{"compound": "ZnCoPb2S4", "space_group": "P4/mmm", "system": "pressurized to 2 GPa", "method": "PET-OMat-S (machine-learned potential)", "volume [Å^3/atom]": 24}
{"compound": "BVO4", "space_group": "I-4", "system": "+0.8% uniaxial strain along [110]", "method": "GGA-PBEsol", "lattice parameter a [Å]": 5.010, "c-axis lattice parameter [Å]": 7.253, "ρ [g/cc]": 2.294, "average nearest-neighbour interatomic distance [Å]": 1.501, "shortest center-to-vertex distance in the O coordination polyhedron [Å]": 1.460, "largest O–ligand distance in the first coordination shell [Å]": 1.461}